Mg3Zr2TiN6 (space group C2/m); r2SCAN+SOC; formation energy: -1.57 eV/atom
MgGe3S2Se2 (space group R-3m); SOGGA; formation energy: -0.51 eV/atom
LaAu2Cu2 (space group I4/mmm); DFT (PBEsol); formation energy: -0.34 eV/atom
hexagonal CrSi2; SevenNet-l3i5 (machine-learned potential); formation energy: -0.39 eV/atom; vs expt.: formation enthalpy -0.3472 eV/atom (hexagonal, 298 K)
Y6Co4NiPd (space group I4/mmm); SevenNet-0 (machine-learned potential); formation energy: -0.30 eV/atom
SrPdCd4 (space group F-43m); MS0; formation energy: -0.23 eV/atom
KLu2FeSe6 (space group R-3); r2SCAN+rVV10 (remark: doubtful: it includes the strain energy of another functional's geometry); formation energy: -1.12 eV/atom
Rb2LiAlF6 (space group Fm-3m); PET-MAD-S 1.6 (machine-learned potential); formation energy: -3.47 eV/atom
NaBaSb (space group P4/nmm); PET-OMat-S (machine-learned potential); formation energy: -0.83 eV/atom
BaAlGaPo4 (space group I222); r2SCAN+rVV10; formation energy: -0.73 eV/atom
ordered MgYCuAs0.5P1.5 (space group Cm); r2SCAN meta-GGA; formation energy: -1.04 eV/atom
ordered ZnSe0.5Te0.5 (space group I-42d); BEEF-vdW; formation energy: -0.59 eV/atom